According to HSE06, KRbCoF6 in F-43m (remark: doubtful: the run may have ended in a false, metastable or unconverged electronic or spin state) has a total magnetic moment per atom of 0.1 μ_B/atom.
At the HSE03 level, TiPd3Zn2(110) surface in P4/mmm (film thickness 8.1 Å) shows a total magnetic moment per atom of 0.2 μ_B/atom.
At the LDA level, Sr2Cu2CoO2S2 in I4/mmm shows a total magnetic moment per atom of 0.2 μ_B/atom.
At the HISS level, FeNi6(10-11) surface in R-3 (film thickness 8.2 Å) shows a total magnetic moment per atom of 1.2 μ_B/atom.